Computed values

compound & symmetry & case & method & remark & result \\
\hline
antifluorite Mg$_2$Ge & - & - & DFT (r2SCAN) & - & electron Frohlich coupling 0.266; electron polaron binding 8.9 meV; electron polaron mass 0.26 m_e; hole Frohlich coupling 0.362; hole polaron binding 12 meV; hole polaron mass 0.42 m_e \\
AlLaSrO$_4$ & I4mm & at 300 K & DFT (r2SCAN) & - & frequency below which heat is carried in 100 nm grains (50%) 109 cm-1; frequency below which heat is carried in 100 nm grains (90%) 454 cm-1 \\
CsFe2S3 & Cmcm & - & r²SCAN+rVV10 & - & net moment 0.0 μB/atom \\
SrB$_2$Se$_4$ & Cc & - & DFT (r2SCAN) & - & electron Frohlich coupling 3.15; electron polaron binding 54 meV; electron polaron mass 2.2 m_e; hole Frohlich coupling 3.72; hole polaron binding 64 meV; hole polaron mass 3.6 m_e \\
CuHfSiAs & P4/nmm & - & DFT (r2SCAN) & - & mean on site force constant (Hf) 194 N/m; mean on site force constant (Cu) 80 N/m; mean on site force constant (Si) 147 N/m; mean on site force constant (As) 170 N/m \\
Ba2SrCaSb2O & Immm & - & r²SCAN+rVV10 & - & mean phonon frequency (Ba) 80 cm-1; mean phonon frequency (Sr) 129 cm-1; mean phonon frequency (Ca) 165 cm-1; mean phonon frequency (Sb) 96 cm-1; mean phonon frequency (O) 262 cm-1 \\
BaCa(SO4)2 & P-3m1 & - & DFT (r2SCAN) & has imaginary modes & electronic permittivity 2.41; refractive index 1.55; birefringence 0.014; reflectance below the gap 0.047; electronic polarisability 14.6 Å³ per formula unit; highest polar longitudinal frequency 1213 cm-1 \\
Ga$_2$MnTeS$_3$ & P1 & - & r²SCAN and HSE06 & - & electronic permittivity 5.80; ionic permittivity 3.09; refractive index 2.41; birefringence 0.063; reflectance below the gap 0.171; electronic polarisability 25.0 Å³ per formula unit \\